Relaxed structures from a DFT study of the aqueous cleavage of the Si-N bond of Si(OH)3-NH2 (a cluster model of silicon nitride) by HF2⁻; no further explicit waters

They can include metastable forms and fragments. Learned potentials proposed many of the starting structures.

The reactants' complex (2 F, 6 H, 1 N, 3 O and 1 Si atoms, charge -1, singlet), relaxed in B3LYP-D4 in a continuum of water:
13
pbc="F F F"
O 0.272 -1.305 0.739
Si -0.822 -0.279 0.073
O -2.249 -1.099 -0.032
O -0.414 0.168 -1.453
N -0.979 1.102 1.053
F 2.716 -0.329 0.34
F 2.134 0.923 -1.48
H 1.216 -1.014 0.688
H -2.27 -1.904 -0.572
H 0.506 0.514 -1.566
H -1.501 1.91 0.719
H -1.07 1.005 2.062
H 2.462 0.308 -0.573

The products' complex (2 F, 6 H, 1 N, 3 O and 1 Si atoms, charge -1, singlet), relaxed in B3LYP-D4 in a continuum of water:
13
pbc="F F F"
O -1.263 0.923 0.853
Si -1.514 -0.308 -0.189
O -0.265 -1.147 -0.656
O -2.74 -1.163 0.534
N 2.098 -0.022 -0.206
F 0.997 2.023 0.981
F -2.242 0.371 -1.502
H -0.354 1.375 0.895
H 1.189 -0.557 -0.435
H -3.006 -1.985 0.097
H 2.608 0.208 -1.064
H 1.789 0.866 0.296
H 2.704 -0.583 0.398

An intermediate (2 F, 6 H, 1 N, 3 O and 1 Si atoms, charge -1, singlet), relaxed in B3LYP-D4 in a continuum of water:
13
pbc="F F F"
O -1.635 -0.276 0.742
Si -0.283 -0.005 -0.218
O 1.029 -0.977 -0.081
O -0.177 1.441 -1.069
N 0.407 1.027 1.319
F 1.592 -2.859 -1.559
F -0.981 -0.824 -1.558
H -2.318 -0.802 0.301
H 1.203 -1.759 -0.74
H -0.475 1.366 -1.987
H 0.508 0.439 2.15
H -0.202 1.809 1.577
H 1.331 1.421 1.122

An intermediate (2 F, 6 H, 1 N, 3 O and 1 Si atoms, charge -1, singlet), relaxed in B3LYP-D4 in a continuum of water:
13
pbc="F F F"
O -0.095 0.072 -1.362
Si 0.419 -0.085 0.358
O 2.031 0.012 -0.15
O -0.212 -1.657 0.409
N -0.523 1.297 0.756
F 0.936 -0.221 2.026
F -2.383 -0.122 -2.008
H 0.439 -0.46 -1.97
H 2.655 -0.078 0.584
H -0.085 -2.074 1.273
H -1.12 1.775 0.09
H -0.681 1.589 1.714
H -1.382 -0.047 -1.718
